Computed values

In0.125Al0.875As0.75P0.25/aluminum arsenide heterostructure, pseudomorphic on GaAs(110) by HSE06+SOC -> conduction band offset ΔEc (positive if lower in the first layer) 0.0213 eV, valence band offset ΔEv (positive if lower in the second layer) 0.00931 eV, computed energy gap of the first layer 1.94 eV, computed energy gap of the second layer 1.97 eV
InP/MgS on In0.3125Ga0.6875As(110) by HSE06+SOC (remark: this method failed a lab check: barrier for electrons) -> conduction band offset ΔEc (positive if lower in the first layer) 0.720 eV
lanthanum scandate/Y0.5Bi0.5Al0.25Sc0.75O3 heterostructure, pseudomorphic on GdScO3(001) by a dielectric-dependent hybrid+SOC (remark: this method failed a lab check: barrier for electrons) -> conduction band offset ΔEc (positive if lower in the first layer) -1.17 eV
zinc telluride/MgS0.375Se0.4375Te0.1875 heterostructure, pseudomorphic on ZnTe(001) by HSE06+SOC -> conduction band offset ΔEc (positive if lower in the first layer) -0.200 eV, valence band offset ΔEv (positive if lower in the second layer) 1.24 eV, computed energy gap of the first layer 1.99 eV, computed energy gap of the second layer 3.03 eV
β-Al1.25In0.5Ga0.25O3/β-Al1.5In0.5O3 on β-Ga2O3(001) by a dielectric-dependent hybrid+SOC -> conduction band offset ΔEc (positive if lower in the first layer) 0.355 eV, computed energy gap of the first layer 5.60 eV, computed energy gap of the second layer 6.11 eV
In0.25Al0.6875Ga0.0625As0.75P0.25/In0.0625Al0.625Ga0.3125As heterostructure, pseudomorphic on In0.5625Al0.4375P(001) by HSE06+SOC -> conduction band offset ΔEc (positive if lower in the first layer) 0.0902 eV, valence band offset ΔEv (positive if lower in the second layer) -0.120 eV, computed energy gap of the first layer 1.95 eV, computed energy gap of the second layer 1.92 eV
ZnCdSe (Zn fraction 0.6875)/Zn0.8125Cd0.1875Se0.5625Te0.4375 heterostructure, pseudomorphic on Zn0.8125Cd0.1875Se0.5625Te0.4375(001) by HSE06+SOC -> conduction band offset ΔEc (positive if lower in the first layer) 0.357 eV, valence band offset ΔEv (positive if lower in the second layer) -0.414 eV, computed energy gap of the first layer 1.78 eV, computed energy gap of the second layer 1.72 eV
Ge/Al0.25Ga0.75As0.9375P0.0625 on Ge(110) by HSE06+SOC (remark: this method failed a lab check: barrier for electrons) -> conduction band offset ΔEc (positive if lower in the first layer) 0.176 eV
In0.625Al0.125Ga0.25As0.125P0.875/InAlAs (In fraction 0.625) heterostructure, pseudomorphic on In0.625Al0.375As(001) by HSE06+SOC -> conduction band offset ΔEc (positive if lower in the first layer) -0.109 eV, valence band offset ΔEv (positive if lower in the second layer) -0.0701 eV, computed energy gap of the first layer 1.31 eV, computed energy gap of the second layer 1.13 eV
InGaAs (In fraction 0.8125)/InGaP (In fraction 0.8125) heterostructure, pseudomorphic on InP(001) by HSE06+SOC -> conduction band offset ΔEc (positive if lower in the first layer) 0.483 eV, valence band offset ΔEv (positive if lower in the second layer) 0.464 eV, computed energy gap of the first layer 0.421 eV, computed energy gap of the second layer 1.37 eV
Zn0.9375Mg0.0625S0.125Se0.875/HgZnSe (Hg fraction 0.0625) heterostructure, pseudomorphic on GaAs(001) by HSE06+SOC -> conduction band offset ΔEc (positive if lower in the first layer) -0.177 eV, valence band offset ΔEv (positive if lower in the second layer) -0.178 eV, computed energy gap of the first layer 2.43 eV, computed energy gap of the second layer 2.07 eV
Zn0.5Cd0.5Se/Cd0.375Mg0.625S0.1875Se0.8125 on InP(001) by HSE06+SOC -> conduction band offset ΔEc (positive if lower in the first layer) 0.398 eV, valence band offset ΔEv (positive if lower in the second layer) 0.526 eV, computed energy gap of the first layer 1.75 eV, computed energy gap of the second layer 2.67 eV
β-Al0.75In0.25GaO3/β-Al0.5In0.25Ga1.25O3 heterostructure, pseudomorphic on β-Ga2O3(−201) by a dielectric-dependent hybrid+SOC -> conduction band offset ΔEc (positive if lower in the first layer) -0.241 eV, computed energy gap of the first layer 5.53 eV, computed energy gap of the second layer 5.18 eV
InAs0.0625P0.9375/MgSe0.9375Te0.0625 on InP(110) by HSE06+SOC (remark: this method failed a lab check: barrier for electrons) -> conduction band offset ΔEc (positive if lower in the first layer) 0.781 eV
In0.9375Ga0.0625As0.9375Sb0.0625/In0.3125Al0.1875Ga0.5As0.8125Sb0.1875 heterostructure, pseudomorphic on InAs(001) by HSE06+SOC -> conduction band offset ΔEc (positive if lower in the first layer) 0.390 eV, valence band offset ΔEv (positive if lower in the second layer) -0.141 eV, computed energy gap of the first layer 0.202 eV, computed energy gap of the second layer 0.451 eV
SiGe (Ge fraction 0.5)/SiSn (Sn fraction 0.125) heterostructure, pseudomorphic on Si0.5Ge0.5(001) by HSE06+SOC -> conduction band offset ΔEc (positive if lower in the first layer) -0.161 eV, valence band offset ΔEv (positive if lower in the second layer) 0.0367 eV, computed energy gap of the first layer 0.968 eV, computed energy gap of the second layer 0.844 eV
InP/In0.375Ga0.625As0.9375P0.0625 on In0.375Ga0.625As(001) by HSE06+SOC -> conduction band offset ΔEc (positive if lower in the first layer) -0.223 eV, valence band offset ΔEv (positive if lower in the second layer) -0.390 eV, computed energy gap of the first layer 1.40 eV, computed energy gap of the second layer 0.790 eV
HgCdS (Hg fraction 0.5)/Hg0.1875Cd0.1875Mg0.625S0.9375Te0.0625 heterostructure, pseudomorphic on Hg0.5Cd0.5S(001) by HSE06+SOC -> conduction band offset ΔEc (positive if lower in the first layer) 0.978 eV, valence band offset ΔEv (positive if lower in the second layer) 0.234 eV, computed energy gap of the first layer 1.16 eV, computed energy gap of the second layer 2.37 eV
Al0.875Ga0.125As0.1875P0.8125/Al0.0625Ga0.9375As0.375P0.625 heterostructure, pseudomorphic on GaP(001) by HSE06+SOC -> conduction band offset ΔEc (positive if lower in the first layer) 0.498 eV, valence band offset ΔEv (positive if lower in the second layer) -0.634 eV, computed energy gap of the first layer 2.04 eV, computed energy gap of the second layer 1.90 eV
InAs/AlSb on Al0.8125Ga0.1875Sb(001) by HSE06+SOC -> conduction band offset ΔEc (positive if lower in the first layer) 1.46 eV, valence band offset ΔEv (positive if lower in the second layer) -0.124 eV, computed energy gap of the first layer 0.193 eV, computed energy gap of the second layer 1.53 eV [experimental value: the interface of AlSb with InAs: conduction band offset 1.35 eV (AlSb's edge is the higher, InAs Gamma minimum to AlSb X minima); the interface of InAs with AlSb: valence band offset 0.11 eV (AlSb's edge is the higher, 300 K)]
Ca0.5Pb0.5Zr0.5Hf0.5O3/strontium hafnate heterostructure, pseudomorphic on Ca0.5Pb0.5Zr0.5Hf0.5O3(001) by a dielectric-dependent hybrid+SOC (remark: this method failed a lab check: barrier for electrons) -> conduction band offset ΔEc (positive if lower in the first layer) 0.462 eV
In0.5Ga0.5As0.25P0.75/In0.5Al0.3125Ga0.1875As0.8125P0.1875 heterostructure, pseudomorphic on InP(001) by HSE06+SOC -> conduction band offset ΔEc (positive if lower in the first layer) -0.00679 eV, valence band offset ΔEv (positive if lower in the second layer) 0.0410 eV, computed energy gap of the first layer 1.21 eV, computed energy gap of the second layer 1.24 eV
InAsSb (Sb fraction 0.6875)/InAlSb (In fraction 0.4375) heterostructure, pseudomorphic on In0.4375Al0.5625Sb(001) by HSE06+SOC (remark: a layer has next to no gap) -> conduction band offset ΔEc (positive if lower in the first layer) 1.00 eV, valence band offset ΔEv (positive if lower in the second layer) 0.173 eV, computed energy gap of the first layer -0.0559 eV, computed energy gap of the second layer 1.12 eV
Al0.0625Ga0.9375N/In0.125Ga0.875N on GaN(0001) by HSE06+SOC -> conduction band offset ΔEc (positive if lower in the first layer) -0.409 eV, computed energy gap of the first layer 3.35 eV, computed energy gap of the second layer 2.75 eV